We ran DFT (PBEsol) on the nickel (001) surface (5.2 Å film) and found that its total magnetic moment per atom is 0.74 μ_B/atom. We ran MACE-MPA-0+D3(BJ) (machine-learned potential) on $\mathrm{In_{Cd}}$ (site 1 of 2) in Cd1 Te2 Zn1 (P3m1) (1 in 8) and found that its energy of substitution is 0.36 eV. We ran r2SCAN meta-GGA on the (010) surface of beta-RuP4 (P-1) (13.2 Å film) (remark: doubtful: it includes the strain energy of another functional's geometry) and found that its surface formation energy is 1.75 J m-2. We ran MACE-MPA-0 (machine-learned potential) on Ge1 N2 O1 Si1 (P2$_1$) and found that its volume per atom is 13.2 A^3/atom. We ran DFT-LDA on an atomically thin sheet of Mo1 S4 W1 (Pm) (3 layers) (remark: doubtful) and found that its electron affinity is 4.52 eV. We ran DFT (PBE) on an atomically thin sheet of Ge1 Se4 Sn1 and found that its E$_{vac}$ − E$_{VBM}$ is 5.81 eV. When Al1 B2 P3 (Cmc2$_1$) is calculated with DFT (PBE), the mean Al–neighbor distance (4 nearest neighbors) is 2.354 Å. We ran DFT (PBEsol) on a neutral Ti-on-Zr antisite in HfTiZr2O8 (I-42m) (48-atom cell, from the pure elements) and found that its defect formation enthalpy ΔH$_f$ is 1.42 eV. We ran DFT-LDA on Nb2WVO8 (P2/m) and found that its volume per atom is 10.8 A^3/atom. When an atomically thin sheet of Ge2 P2 Te1 (P$\bar{3}$m1) (2 layers) is calculated with PBE+D3(BJ), the mean nearest-neighbour distance is 2.428 Å, the out-of-plane distance between the outermost atoms is 17.84 Å and the mean interlayer distance is 10.10 Å. We ran r2SCAN meta-GGA on C1 N5 Ti6 (C2/m) and found that its unit cell dimension a is 15.61 Å, its b-axis length is 3.002 Å, its c-axis length is 5.204 Å and its angle between the a and c axes of the conventional cell is 109.4 degrees. We ran DFT (PBEsol) on a neutral Si vacancy (next to 3 Si and 1 Sn) in SnSi3 (R3m) (28-atom cell, Si-rich) and found that its defect formation enthalpy ΔH$_f$ is 1.60 eV. We ran SevenNet-0+D3(BJ) (machine-learned potential) on Al1 B1 Ga1 P3 (Pm) and found that its bulk modulus K is 98 GPa. We ran r2SCAN meta-GGA on $\mathrm{Mn_{Pd}}^{×}$ (site 1 of 2) in Mn1 Pd2 (Pnma) (24-atom cell, Mn-rich) and found that its defect formation enthalpy ΔH$_f$ is -0.45 eV. We ran DFT (PBEsol) on HfTeHF (Pmmm) and found that its electronic density of states near the Fermi level (within about 0.4 eV) is 0.192 states/eV per atom and its enthalpy of mixing ΔH$_{mix}$ from the P4/mmm end members HfTeF$_2$ and HfTeH$_2$ is -8.669 meV/atom. When $\mathrm{Va_{Al}}^{×}$ (site 2 of 2) in dhcp aluminium (48-atom cell) is calculated with PBEsol+D3(BJ) (remark: doubtful), the electronic density of states near the Fermi level (within about 0.4 eV) is 0.426 states/eV per atom. When Co1 Ti1 (Pm$\bar{3}$m) is calculated with DFT (PBEsol), the total magnetic moment per atom is 0.32 μ_B/atom. When the In1 S3 Sc1 (010) surface (Cm) (3.8 Å film) is calculated with DFT-LDA (remark: doubtful: it includes the strain energy of another functional's geometry), the surface formation energy is 0.46 J m-2. We ran DFT (PBE) on the Ag1 Co2 Cu4 (100) surface (C2/m) (15.8 Å film) and found that its mean nearest-neighbour distance is 2.476 Å, its extent of the slab's atomic coordinates along the surface normal is 15.13 Å and its minimum distance between any two atoms is 2.266 Å. We ran DFT (PBEsol) on Ag4 O4 W1 (I4/mmm) and found that its effective mass of electrons is 0.29 mₑ. We ran HSE06 hybrid DFT on Ge1 O8 Si2 Sn1 (Pmmm) (remark: doubtful: it includes the strain energy of another functional's geometry) and found that its enthalpy of mixing ΔH$_{mix}$ from the Pmmm end members SnSi$_3$O$_8$ and SnGe$_3$O$_8$ is 41.04 meV/atom. We ran MACE-MPA-0 (machine-learned potential) on C2 Ge2 Si11 Sn1 (Cm) and found that its volume per atom is 18.6 A^3/atom. When an atomically thin sheet of Pt1 S4 Se4 Sn2 Zr1 is calculated with DFT (PBE), the calculated band gap E$_g$ is 0.63 eV. We ran SevenNet-0 (machine-learned potential) on Ni1 Pd2 Sb4 (Cm) and found that its bulk modulus K is 82 GPa.